Calculated properties

When V3MoO6 in R3 (start: r²SCAN+U) is calculated with DFT (r²SCAN+U), the band gap of the r2SCAN+U run from which G0W0 starts is 0.72 eV.